When BaSnO3 (Imma) (+1.6% uniaxial strain along [001], other dimensions held) is calculated with HSE06@PBE, the calculated band gap is 2.3 eV. In experiments on unstrained BaSnO3 (perovskite, Pm-3m), the band gap is 3.1 eV.
When CrTi2N3 (C2/c) is calculated with MACE-MPA-0 (machine-learned potential), the K0 is 233 GPa.
When MgZnSe2 (Cm) (+1.2% uniaxial strain along [001]) is calculated with PBEsol, the volume is 24 Å3/atom.
We ran PBEsol on Ta2LiKO6 (R32) and found that its electron band mass is 0.48 m₀.
We ran PBEsol+D3 on Al2GaSb3 (P3m1) and found that its calculated Eg^dir is 0.616 eV.
When Ti2PbSrO6 (Pmn2_1) is calculated with PBE, the ΔHf is -2.7 eV atom⁻¹.
We ran PBEsol on a sheet of TaSe2 and found that its unit-cell parameter a is 3.419 Å, its mean nearest-neighbour distance is 2.585 Å, its geometric thickness (center to center of the outermost atoms) is 3.337 Å, its shortest Se–neighbor distance in the first coordination shell is 2.585 Å and its maximum distance from Se to its first-shell neighbors is 2.585 Å.
When PbSiBi2 (P3m1) is calculated with PBEsol, the unit-cell parameter a is 4.732 Å, the lattice parameter c is 6.829 Å, the volumetric mass density is 8.189 g cm⁻³ and the mean nearest-neighbour distance is 2.960 Å.
We ran PBEsol on Ni3Sb (Pm-3m) and found that its average DOS within approximately ±0.2 eV of the Fermi level is 0.870 states/eV per atom and its average Fermi velocity is 2.682 10⁵ m/s.
We ran PET-OMAD-S (machine-learned potential) on MoPN3 (Amm2) and found that its lowest zone-center optical phonon frequency (negative if imaginary) is 153.7 cm-1.
We ran optB88-vdW on Ga4PAsSb2 (Cm) ((001)-plane biaxial strain: -1.6%) and found that its volume is 26 Å3/atom.
When Ca2H3PO6 (P-62m) (uniaxial strain ε = +3.6% along [0001]) is calculated with r2SCAN, the E(ε) − E(0) is 4.233 meV atom⁻¹ and the axial stress under uniaxial loading (tensile positive) is 3.563 GPa.
When TiHfN2 (P-6m2) is calculated with PET-MAD-S 1.6 (machine-learned potential) (remark: without LO-TO splitting), the highest Γ-point phonon frequency is 681 cm-1.
When In3PSb2 (I4/mmm) is calculated with revPBE, the average DOS within approximately ±0.2 eV of the Fermi level is 0.586 states/eV per atom.
We ran r2SCAN on CaNaBr3 (Pm-3m) and found that its electron band mass is 0.44 m₀.
When NbZrBa2O6 (Fm-3m) is calculated with PBEsol, the K0 is 174 GPa.
When RbH8GaN4 (P4/n) is calculated with PBEsol, the ΔHf is -0.4 eV atom⁻¹.
We ran r2SCAN on zinc blende cadmium selenide (F-43m) (+2.25% shear, axes [001] and [110]) and found that its calculated Eg^dir is 0.972 eV. Measurements on unstrained CdSe (sphalerite, F-43m) find a band gap of 1.7 eV (300 K, direct).
When MgZn3O4 (P3m1) (-2.4% biaxial strain in the (11-20) plane) is calculated with PBEsol, the E(ε) − E(0) is 7.067 meV atom⁻¹ and the mean in-plane normal stress in the tension-positive convention is -3.818 GPa.
We ran PBEsol on Sn5ZrN8 (F-43m) and found that its volumetric mass density is 7.126 g cm⁻³, its mean nearest-neighbour distance is 2.120 Å, its unit-cell parameter a is 9.056 Å and its avg. NN distance at the Zr site (4 neighbors) is 2.083 Å.
We ran LDA on orthorhombic zinc silicon nitride (Pna2_1) and found that its volume is 10 Å3/atom.
We ran PBE on Ga3AlP3As (Amm2) and found that its calculated Eg^dir is 1.236 eV.
When Sn2Au2V4Si5 (C2/m) is calculated with PBE, the ΔHf is 0.0 eV atom⁻¹.
When PtNbTe4 (P2/m) (at 1.5 GPa) is calculated with PBE+D3(BJ), the average DOS within approximately ±0.2 eV of the Fermi level is 0.647 states/eV per atom.
When Mn2AgZn (P4/mmm) is calculated with PBE (remark: not the ground state), the net spin moment is 1.7 μB/atom.
We ran PBE on AlGaAsSb (R3m) ((0001)-plane biaxial strain: -1%) and found that its calculated band gap is 0.0 eV.
We ran HSE06 on TiFe2BaO6 (R3) (using the BaFe2HfO6 cell parameters) and found that its calculated band gap is 3.1 eV.
When Zn2SeTe (Cm) is calculated with PBE+D3(BJ), the total-energy difference E − E(ordered P3m1) is -5.178 meV atom⁻¹.
When Sn3Si4Ge7 (R3m) ((0001)-plane biaxial strain: +1%) is calculated with GFN1-xTB (tight binding), the volume is 25 Å3/atom.
When AlCo2Cr (Fm-3m) ((111)-plane biaxial strain: +1.5%) is calculated with LDA, the average DOS within approximately ±0.2 eV of the Fermi level is 1.076 states/eV per atom, the average Fermi velocity is 1.194 10⁵ m/s, the spin polarization ratio near the Fermi energy is 96.26 % and the highest spin magnetic moment among all atomic sites is 1.395 μ_B.
When SnCd2SiO6 (Fm-3m) is calculated with r2SCAN, the calculated band gap is 0.8 eV.
When Al2Ga2ScN5 (R3m) (at 5 GPa) is calculated with SCAN, the volume is 11 Å3/atom.